DFT results

optB86b-vdW run on tantalum niobium molybdenum phosphide (TaNb2MoP4) (P3m1) finished: density of states within about 0.2 eV of the Fermi level = 0.347 states/eV per atom
r²SCAN run on titanium tantalum gallium carbide (TiTaGaC) (P-3m1), (0001) in-plane biaxial strain of -3% finished: density of states within about 0.2 eV of the Fermi level = 0.246 states/eV per atom, energy relative to the unstrained cell = 30.54 meV/atom, mean in-plane stress, positive in tension = -12.51 GPa
PBEsol run on ZrScSi2P2 (P4mm) finished: lowest optical phonon at the zone centre (negative if imaginary) = 85.64 cm⁻¹
DD-RSH-CAM run on lithium lutetium telluride (LiLuTe2) (P-3m1) finished: theoretical band gap = 1.87 eV
rev-vdW-DF2 run on Ba2CuAl (R3m) finished: volume = 38.1 Å³/atom
PBEsol run on silver iridium sulfide (AgIrS2) (R3m) finished: volume = 17.0 Å³/atom
PBEsol run on Ga5SbAs4 (I-4) finished: lowest optical phonon at the zone centre (negative if imaginary) = 78.00 cm⁻¹
rVV10 run on chromium gallium sulfide (CrGa2S4) (P-3m1), (0001) in-plane biaxial strain of +0.75% (remark: without LO-TO splitting) finished: top optical phonon = 337 cm-1
PBEsol run on GaNa3P2O8 (C2/m) finished: static permittivity = 11.7
SevenNet-0 (machine-learned potential) run on Rb2KIrO6 (Fm-3m) finished: shear modulus (Hill average) = 6.47 GPa, Young's modulus (Hill average) = 18.20 GPa, elastic constant C11 = 69.46 GPa, elastic constant C12 = 13.80 GPa, elastic constant C44 = 0.81 GPa, Poisson's ratio (Hill average) = 0.406
r²SCAN run on potassium vanadium selenide (K3VSe4) (I-43m) finished: mean electron mass = 1.14 m_e
r²SCAN run on ZrVCN (R-3m) finished: density of states within about 0.2 eV of the Fermi level = 0.480 states/eV per atom
HSE12 run on intermetallic RuCuAl4 (R-3m) finished: theoretical band gap = 0.00 eV
LDA run on RhAsTe (P2_13) finished: energy of formation = -0.54 eV/atom
LDA run on Ga3AgAs2Se2 (P-4m2) finished: volume = 23.1 Å³/atom
r2SCAN+SOC run on Cd3PBrI2 (Pm) finished: energy of formation = -0.69 eV/atom
HSE06 run on 8H-SiC (P63mc) finished: theoretical band gap = 2.68 eV; vs experiment: band gap 2.86 eV (8H, indirect, exciton gap)
PBEsol run on zirconium cobalt phosphide (ZrCo2P2) (P-3m1), under 3 GPa finished: lowest optical phonon at the zone centre (negative if imaginary) = 178.3 cm⁻¹
HSE06 run on Ti4SnS5Se5 (P3m1) (remark: doubtful: it includes the strain energy of another functional's geometry) finished: energy of formation = -1.15 eV/atom
r²SCAN run on aluminum gallium nitride (AlGaN2) (P-4m2), periodic 3/3 multilayer finished: density = 4.744 g/cm³, mean distance to the nearest neighbour = 1.915 Å, lattice constant a = 3.140 Å, lattice constant c = 13.29 Å, mean distance from Al to its 4 nearest neighbours = 1.897 Å, mean distance from Ga to its 4 nearest neighbours = 1.945 Å
r²SCAN run on Al5As2Bi3 (R3m) finished: volume = 28.3 Å³/atom
PBEsol run on intermetallic Y4RuCu3 (P4/mmm) (remark: without LO-TO splitting) finished: top optical phonon = 199 cm-1
PBEsol run on intermetallic La2Cu (I4/mcm) (remark: doubtful: two programs disagree under PBEsol) finished: resistivity times mean free path, ρλ (along c) = 12.00 10⁻¹⁶ Ω m²
PBEsol run on strontium aluminum selenide (SrAl2Se4) (P4/nbm) finished: density = 4.194 g/cm³, mean distance to the nearest neighbour = 2.521 Å, lattice constant a = 7.664 Å, lattice constant c = 6.167 Å, mean distance from Se to its 2 nearest neighbours = 2.406 Å
PBEsol run on intermetallic TaZn3 (P-6m2) finished: phonon-limited resistivity at 300 K = 28.6 μΩ cm
SevenNet-l3i5 (machine-learned potential) run on strontium zinc oxide (R-3m) finished: shear modulus (Hill average) = 14.75 GPa, Young's modulus (Hill average) = 40.94 GPa, elastic constant C11 = 77.65 GPa, elastic constant C12 = 31.34 GPa, elastic constant C13 = 48.16 GPa, elastic constant C33 = 191.3 GPa
LDA run on lithium barium calcium phosphide (Li2BaCaP2) (P-3m1) finished: energy of formation = -1.06 eV/atom
PET-OMat-S (machine-learned potential) run on Cu2Sb-type MnAlGe (P4/nmm), at 10 GPa finished: lowest optical phonon at the zone centre (negative if imaginary) = 133.1 cm⁻¹
HSE12+SOC run on intermetallic AuNi2Sn (P4/mmm) finished: theoretical band gap = 0.00 eV
r²SCAN run on magnesium platinum palladium germanide (MgPtPdGe) (Pmmm) finished: density of states within about 0.2 eV of the Fermi level = 0.426 states/eV per atom, mean Fermi velocity = 6.696 10⁵ m/s, Drude plasma energy (mean over directions) = 6.789 eV, resistivity times mean free path, ρλ (mean over directions) = 9.676 10⁻¹⁶ Ω m²
HSE06 run on intermetallic CaCu (Pm-3m) (remark: without LO-TO splitting) finished: top optical phonon = 152 cm-1
r2SCAN+SOC run on intermetallic LaPdAl (P-6m2) finished: density of states within about 0.2 eV of the Fermi level = 0.767 states/eV per atom, mean Fermi velocity = 4.488 10⁵ m/s